{"compound": "BH3(ads) → BH2(ads) + H(ads) on Ru(0001) at a Cl precoverage of 5.9 nm⁻²", "system": "slab cell with a surface area of 1.02 nm²", "method": "r²SCAN+rVV10//rev-vdW-DF2", "remark": "the same calculation in rev-vdW-DF2 missed its lab check on clean surfaces' barriers", "transition-state energy relative to the adsorbed reactant [eV]": 0.23, "reverse barrier height, Eb,rev, from products at infinite separation on the surface [eV]": 0.56, "ΔETS relative to the clean surface (gas-phase reference for both) [eV]": 0.89}
{"compound": "HCOOH on an initially clean TiO2(101) surface, anatase polymorph", "system": "coverage 0.86 × 10¹⁴ cm⁻², molecular state", "method": "r²SCAN+rVV10", "adsorption energy E_ads (negative = exothermic) [eV]": -1.27}